Simulation summary

NiRuIr₂La₂ [C2/m] by SevenNet-l3i5 (machine-learned potential) → S-wave velocity of the polycrystalline material 1.586 km/s, θ_D from elastic constants 201.2 K
AgCu₃Si₂S₂Se₄ [P1] by PET-OMAD-S (machine-learned potential) → S-wave velocity of the polycrystalline material 2.211 km/s, θ_D from elastic constants 272.9 K
Cd₂Cu₄Si₂Te₃Se₅ [Cm] by PET-MAD-S 1.6 (machine-learned potential) → S-wave velocity of the polycrystalline material 1.773 km/s, θ_D from elastic constants 203.2 K
SnAl₃Zn₄Ca₂ [C222] by MACE-MPA-0 (machine-learned potential) → S-wave velocity of the polycrystalline material 2.624 km/s, θ_D from elastic constants 318.1 K